Calculated properties

With Boltzmann equation in the hybrid HSE06, with Te's mass set to 79, we obtain for Mg6TeS5 [C2/m] (temperature: 300, mass of: Te, mass: 79.0) a HSE06 Boltzmann-transport mean phonon thermal conductivity at 300 K with mass substitution on one element of 2.44 W/m·K, a lattice thermal conductivity along the most conductive direction at 300 K from the Boltzmann transport equation (HSE06, atomic mass of one element changed) of 2.68 W/m·K, a phonon thermal conductivity κ$_{ph}$ in the lowest-κ direction at 300 K, from the Boltzmann equation with the HSE06 hybrid functional and a modified mass for one element of 2.07 W/m·K, a HSE06 BTE anisotropy factor of κ$_{lat}$ (max/min over directions) at T = 300 K with the mass of one atomic species changed of 1.30, a directionally averaged lattice thermal conductivity of the isotopically pure crystal at 300 K from the Boltzmann transport equation using HSE06, with an altered atomic mass for one element of 2.46 W/m·K and a HSE06-BTE average phonon linewidth normalized by frequency at 300 K with mass substitution on one element of 4.26 %.
Calculations on silicon monoselenide [Cmc2$_1$] (temperature: 300) with HSE06+D3 yield a HSE06 BTE lattice thermal conductivity κ$_L$ in the best-conducting direction at 300 K of 18.17 W/m·K, an isotopically pure mean κ$_L$ at 300 K (HSE06, BTE) of 11.93 W/m·K, a proportion of heat-carrying phonon scattering due to 4-phonon interactions at 300 K (Peierls-Boltzmann equation, HSE06 hybrid functional) of 17.0 %, a phonon MFP at 50% of cumulative κ$_L$ at 300 K from the HSE06 Boltzmann transport equation of 27.6 nm, a κ$_L$ along a at 300 K (HSE06, BTE) of 18.17 W/m·K and a b-axis lattice thermal conductivity at 300 K (HSE06, phonon BTE) of 1.67 W/m·K.
Calculations on NbHf$_3$C$_2$N$_2$ [R-3m] with linear response in r2SCAN yield a λ of 0.73.
Calculations on a Ba$_3$NaO(11-20) slab [P6$_3$/mmc] with r²SCAN yield a surface energy σ of 0.25 J m-2.
Experimentally, CdTe (F-43m) has a bulk modulus of 42.1 GPa. With r²SCAN, we obtain for zinc-blende CdTe [F-43m] a bulk modulus B of 40 GPa.
Calculations on GaOF [Pmn2$_1$] with HSE06 yield a calculated direct band gap of 4.15 eV, a ρ of 5.50 g/cc and a signed distance to the hull of all other phases (positive above) of 46 meV atom⁻¹.
Calculations on Mg$_2$OS [Pmmn] with r²SCAN yield a r2SCAN electronic dielectric constant of 4.14.
Calculations on CeBaN$_2$ [P6$_3$/mmc] with a model fitted to full electron-phonon transport (PBEsol, on bands fitted to HSE06's, with spin-orbit coupling) yield a highest direction-averaged hole power factor (PF), modeled by a fit to full matrix elements of 9.3 μW/(cm K²).
Calculations on a Bi$_2$MnZr$_6$(11-21) slab [P-62m] with r2SCAN+rVV10 yield a surface energy σ of 1.66 J m-2.
With r2SCAN+rVV10, we obtain for the (101) surface of In5Te3 [Cmcm] a work function φ of 4.32 eV.
Calculations on Zn$_2$BaO$_3$ [Cmc2$_1$] with r²SCAN yield a formation energy from the elements of -2.02 eV/atom.
Calculations on a cadmium diarsenide(11-21) slab [P-3m1] with r2SCAN+D4 yield a surface energy σ of 0.40 J m-2.